Computed values

| compound | symmetry | case | method | remark | surface formation energy [J/m²] |
|---|---|---|---|---|---|
| ZrNiCuSi2(100) surface | I-4m2 | 3.7 Å thick film | SCAN+rVV10 | doubtful: it includes the strain energy of another functional's geometry | 2.34 |
| V2Ni13(010) surface | P-1 | 11.4 Å thick film | DFT-r2SCAN | - | 3.00 |